Calculated properties

## Mo4Cr2Ge3C3 (C2/c, #15)
DFT-r2SCAN results
nearest neighbours (Cr–C): 2.06 Å
nearest neighbours (Mo–C): 2.10 Å
nearest neighbours (Cr–Ge): 2.60 Å